DFT results

Q: What does optB88-vdW give for the (110) surface of MgPt2Al in P4/mmm (10.2 Å film)?
A: The density of states within about 0.2 eV of the Fermi level is 0.377 states/eV per atom.

Q: What does r2SCAN give for NaCoNi2O6 in C2/m?
A: The lattice constant a is 4.813 Å, the lattice constant b is 8.337 Å, the lattice constant c is 5.820 Å, the density is 4.373 g/cm³, the mean distance to the nearest neighbour is 1.921 Å and the β of the conventional cell is 106.2 °.

Q: What does mBEEF give for a freestanding sheet of Hf3S2SeTe3 in R3 (2 layers)?
A: The electron affinity is 4.90 eV.

Task: estimate the EAM (force field) result for TiCu3Ni2 in R3m.
Answer: volume 12.7 Å³/atom

Q: What does PBEsol give for the (100) surface of SrCaCr2O8 in I-4m2 (11.1 Å film)?
A: The ionization energy is 7.28 eV.

Task: estimate the PBEsol result for the BaSc2S3 (11-20) surface in P-3m1 (3.8 Å film).
Answer: surface energy 0.75 J/m2

Q: What does HSE06 give for a lutetium atom occupying a lanthanum lattice site in LaCo4B4 in P42/n (1 in 4)?
A: The substitution energy is -0.68 eV.

Task: estimate the r2SCAN result for the InGa4PAs4 (010) surface in Imm2 (4.0 Å film).
Answer: surface energy 0.56 J/m2

Q: What does LDA give for a zirconium atom occupying a gallium lattice site in gallium(II) sulfide in R-3m (1 in 14)?
A: The net spin moment of the cell is 0.948 μB and the largest spin moment on one atom is 0.421 μB.

Q: What does HSE06 give for a neutral chlorine monovacancy in sodium hexachloromolybdate(III) in P-31c (40-atom cell)?
A: The calculated widest gap near the Fermi level is 2.178 eV, the calculated gap between filled and empty levels is 2.178 eV, the net spin moment of the cell is 13 μB and the largest spin moment on one atom is 2.865 μB.

Q: What does HSE06 give for Mg6Y3ScCo4 in Cm?
A: The volume is 20.8 Å³/atom.

Q: What does r2SCAN give for a neutral ytterbium antisite on the iridium site in YbIr2 in Fd-3m (24-atom cell)?
A: The density of states within about 0.4 eV of the Fermi level is 0.636 states/eV per atom.

Q: What does HSE06+D3(BJ) give for a selenium atom occupying an arsenic lattice site in Bi4As2S3 in P-3m1 (1 in 8)?
A: The substitution energy is -0.39 eV.

Task: estimate the PBEsol result for the hR24-tungsten triboride (10-10) surface (4.5 Å film).
Answer: surface energy 3.77 J/m2

Task: estimate the rVV10 result for a freestanding sheet of cobalt(III) chloride in C2/m (3 layers).
Answer: cleavage energy 0.31 J/m2

Task: estimate the PBEsol result for BaCaPt in P4/nmm.
Answer: energy of formation -0.63 eV/atom

Task: estimate the MACE-MPA-0 (machine-learned potential) result for ZrTi3Nb3 in P21/m.
Answer: energy of formation 0.06 eV/atom

Q: What does r2SCAN+D3(BJ) give for a sheet of TaTe2 in R3m (3 layers)?
A: The mean distance to the nearest neighbour is 2.792 Å, the height between the outermost atoms is 17.53 Å and the mean spacing of the layers is 6.950 Å.

Q: What does rVV10 give for a freestanding sheet of ordered InSe0.5S0.5 in P63mc (1 layer) (remark: doubtful)?
A: The ionization energy is 6.40 eV.

Q: What does PBEsol give for a thin (001)-oriented layer of Ni8Ga2Sb (about 11 Å thick (on the ordered crystal's own axes), with Ru for the outermost Ni)?
A: The density of states within about 0.2 eV of the Fermi level is 0.904 states/eV per atom, the spin polarisation near the Fermi level is -12.70 % and the largest spin moment on one atom is 0.910 μB.

Task: estimate the PBEsol result for Pb substituting for Al (site 1 of 4) in Sr3CaAl8 in P3m1 (1 in 24).
Answer: density of states within about 0.4 eV of the Fermi level 0.497 states/eV per atom

Q: What does PBEsol+SOC give for the MnAu3 (0001) surface in P63/mmc (7.0 Å film) (remark: not the ground state; doubtful)?
A: The density of states within about 0.2 eV of the Fermi level is 0.404 states/eV per atom.

Q: What does PBEsol give for the (0001) surface of α-Ga2O3 in R-3c (4.5 Å film)?
A: The electron affinity is 3.81 eV.
In experiments on Ga2O3 (C2/m), the electron affinity is 4 eV.

Task: estimate the r2SCAN result for CsHgBiF6 in P312.
Answer: energy of formation -2.32 eV/atom